Computed values

Q: What does DFT (LDA) give for W2Co3CuNi2 (C2) (remark: doubtful: it includes the strain energy of another functional's geometry)?
A: The alloy formation enthalpy from the R32 parent compounds W2Co3Ni3 and W2Co3Cu3 is -9.419 meV per atom.